Ru(0001), with a quarter layer of O in hcp hollows (2×2), surface Ru atom (bonded to H and 9 Ru; 1.2 Å below the adsorbate-free surface's top heavy atom) beside intact adsorbed Pt(MeCp)Me3, coverage 0.99 per nm² by PBEsol ΔSCF on r2SCAN+rVV10 geometries (remark: its lab check passed, but had no case like this; partly dissociated, with a bond stretched by over 18%) -> Ru 3d5/2 core-level binding energy relative to EF (calibrated against one experimental peak) 279.66 eV, binding energy offset of the ruthenium 3d5/2 photoemission peak from the substrate's own peak -0.34 eV
wurtzite GaN in P63mc, Fe on Ga's site next to interstitial N, charge +1, spin 5/2, about C1 symmetry by PBEsol on HSE06 geometries (remark: a state with opposed spins is lower; not HSE06's ground state) -> total spin population on the Fe atoms 3.23 electrons, total spin population on the Ga atoms 0.21 electrons, total spin population on the N atoms 1.55 electrons
amorphous In-Ga-Zn oxide (In:Ga:Zn = 4:2:3), In atom (bonded to 6 O; 3.68 Å from the defect) at an O vacancy with one H 2.8 Å away (charge -1; as H on metal; the missing O was bonded to 3 In; the metals nearest to the vacant site are In at 1.9 Å, In at 2.0 Å, In at 2.5 Å, In at 3.1 Å and In at 3.2 Å) by r²SCAN (remark: not checked against measurements; a learned potential made the glass; metals trap two of the electrons, and in HSE06 such forms are almost never as stable as charge +1; without the cell's charged background, about 0.2 eV higher per unit of positive charge; with the core hole its sign may differ) -> initial-state ΔBE(In 1s) vs. the In mean in the defect-free film -0.04 eV, initial-state In 1s core-level binding energy shift relative to the same atom in the defect-free structure -0.29 eV
fluorinated m-HfO₂(001) with 7.6 bridging F/nm², surface Hf atom (bonded to 4 O and 2 F, and to Cl of the adsorbate; 1.1 Å below the adsorbate-free surface's top heavy atom) beside intact adsorbed TiCl4, coverage 0.95 per nm² by HSE06 ΔSCF on r2SCAN+rVV10 geometries (remark: its lab check passed, but had no case like this; one of several forms of this termination; the surface is metastable, as it has a lower form; less sure for a transition metal in a compound) -> binding energy offset of the hafnium 4f7/2 photoemission peak from the substrate's own peak 0.53 eV
a-InGaZnO (In:Ga:Zn = 5:1:6), Zn atom (with a share of the trapped electrons; neighbours O at 1.96, 2.04 and 2.07 Å; nearest metal Zn at 2.36 Å; 3.18 Å from the defect) at interstitial H (charge -1; as a hydroxyl; nearest metals Zn at 2.3 Å, In at 2.5 Å, Ga at 2.8 Å, In at 3.0 Å and Zn at 3.2 Å) by HSE06 ΔSCF on r2SCAN geometries (remark: not checked against measurements; a learned potential made the glass; it may ionize in a larger cell; metals trap two of the electrons, and in HSE06 such forms are almost never as stable as charge +1; includes a lasting rearrangement of the glass; without the cell's charged background, about 0.2 eV higher per unit of positive charge) -> XPS chemical shift ΔEb of the Zn 2p level relative to its mean in the defect-free film -0.22 eV
amorphous In-Ga-Zn oxide (In:Ga:Zn = 1:1:2), Ga atom (neighbours O at 1.77, 1.82 and 1.92 Å; nearest metal In at 2.65 Å; 3.15 Å from the defect) with the most spin in its sphere at an O vacancy holding one H (charge 0; as H on metal; the missing O was bonded to 1 In and 2 Zn; nearest metals Zn at 1.7 Å, Zn at 2.0 Å, In at 2.3 Å, Zn at 3.0 Å and Zn at 3.1 Å) by HSE06 on r2SCAN geometries (remark: a learned potential made the glass; this form is never the stable one in HSE06) -> s-channel spin population in the atom's projector augmented-wave sphere 0.067 electrons, on-site p spin magnetisation within the PAW radius 0.104 electrons, d-projected spin population within the atomic PAW sphere 0.016 electrons
zincblende GaN with 25% Cr cation substitution, stress-free, one quasi-random Ga36Cr12N48 cell by r2SCAN+rVV10 (remark: the same calculation in HSE06 missed its lab check) -> computed energy gap (counting any defect levels) 0.15 eV
Ge vacancy near the SiO₂/strained Si₀.₇₅Ge₀.₂₅(110) interface (in-plane lattice parameter of Si), 8.7 Å into the Si0.75Ge0.25 from interface 1, at a site bonded to 2 Ge + 2 Si by HSE (remark: one site in one model; this method missed its lab check) -> isotropic 29Si hyperfine splitting constant of the atom bearing the most spin density, in the -3 charge state -533.7 MHz
a single Au adatom on monolayer h-BN by transition-state theory on r2SCAN+rVV10 (remark: this method missed its lab check on barriers; the prefactor is assumed, and may be tenfold off; only a scale, as the barrier is under 3 kT) -> k_hop per path along the easiest direction (T = 250 °C) 1.2e+12 s⁻¹, k_hop per path along the easiest direction (T = 400 °C) 2.5e+12 s⁻¹
intermediate state in Si-O bond cleavage by HF₂⁻(aq) in SiO₂ represented by the cluster Si(OH)₂F-OSiH₃, 1 further explicit water, etchant at 1 mol/L, associative path; at this point: adduct by B3LYP-D4/C-PCM -> distance between the central Si and the leaving O 1.666 Å
AlN (aluminum nitride) in #186, ordered substitutional alloy with Te occupying 1/8 of the N sites, wurtzite structure, neutral Al8N7Te cell of symmetry P3m1, in tension along [0001], other stresses relaxed by GGA-PBEsol (remark: not checked against measurements; the structure may change to another form before the highest stress; earlier instabilities weren't tested) -> critical engineering strain εc at peak tensile stress 20 %, relative change in theoretical tensile strength σth vs. the pure host -42.2 %
hydroxylated (0001) surface of hexagonal La₂O₃ with 10.0 OH groups per nm², reaction O-H* + La(iPrCp)3 → O-La(iPrCp)2* + iPrCpH (first ligand exchange), 1.20 nm² cell by r2SCAN+rVV10 (remark: crowded by its periodic images) -> q_Bader of the reacting H atom at the TS 0.37 e, q_Bader of the reacting La atom at the TS 2.02 e
SiC (silicon carbide) in #186, primary C recoil, 4H polytype, on one of the polytype's inequivalent sites, bonded to 4 Si, 192-atom cell at 0 K, kicked along [0.45 0.55 -1 0.12], 26° from pointing at a bonded neighbour, on a line that passes 0.8 Å from the C atom 3.0 Å ahead, one trajectory after a recoil of 51.4 eV by r2SCAN molecular dynamics -> time at which the potential energy reaches its maximum 59.7 fs, PKA displacement at the potential energy maximum 3.00 Å, C–C distance of closest approach in the simulation cell 1.23 Å, C–Si distance of closest approach in the simulation cell 1.14 Å, Si–Si distance of closest approach in the simulation cell 1.90 Å
amorphous In-Ga mixed oxide with a molar In-to-Ga ratio of 1:1, Ga atom (bonded to 4 O; 1.98 Å from the defect) at an O vacancy (charge +2; the missing O was bonded to 3 Ga; nearest metals Ga at 2.0 Å, Ga at 2.2 Å, Ga at 2.3 Å, Ga at 3.2 Å and In at 3.5 Å) by r²SCAN (remark: such values missed their lab check; a learned potential made the glass) -> NQCC C_Q for Ga-71 29.4 MHz, quadrupolar asymmetry parameter ηQ 0.65
amorphous Ga-Zn mixed oxide with a molar Ga-to-Zn ratio of 1:5, Ga atom (bonded to 4 O; 2.45 Å from the defect) at interstitial H (charge -1; as a hydroxyl; nearest metals Zn at 2.4 Å, Ga at 2.4 Å, Zn at 2.5 Å, Zn at 2.7 Å and Zn at 2.7 Å) by r²SCAN (remark: not checked against measurements; a learned potential made the glass; metals trap two of the electrons, and in HSE06 such forms are almost never as stable as charge +1; includes a lasting rearrangement of the glass; without the cell's charged background, about 0.2 eV higher per unit of positive charge; with the core hole its sign may differ) -> initial-state ΔBE(Ga 1s) vs. the Ga mean in the defect-free film 0.29 eV, initial-state Ga 1s core-level binding energy shift relative to the same atom in the defect-free structure 0.14 eV
a-InGaZnO (In:Ga:Zn = 2:1:2), Zn atom (bonded to 4 O; 3.90 Å from the defect) at an O vacancy (charge 0; the missing O was bonded to 2 In and 1 Zn; nearest metals In at 1.9 Å, Zn at 2.3 Å, Zn at 2.6 Å, In at 2.7 Å and Zn at 3.2 Å) by r²SCAN (remark: such values missed their lab check; a learned potential made the glass; it may ionize in a larger cell) -> C_Q(⁶⁷Zn) 27.5 MHz, quadrupolar asymmetry parameter ηQ 0.66